First-principles data

Crystal, System, Method, Remark, log10(k_Eyring/s⁻¹) per bond at 80 °C with 1 mol/L etchant
cleavage of the W–O bond by HF in water for the WO2(OH)-OWO2OH cluster model of WO3, "extra explicit waters: 2, etchant: 1 M, path: new group binds to the metal first", r2SCAN-D4/SMD//B3LYP-D4, "this method missed its lab check; the change with temperature is unreliable; a lower path may exist; rough, as its top isn't a saddle; the metal has fewer neighbors than in many solids, so may react far more easily than its film; the metal may hold too few waters; ωB97M-V's barriers on metals are below measured ones; forms with a further bridge, which can be much lower, were left out", 5.7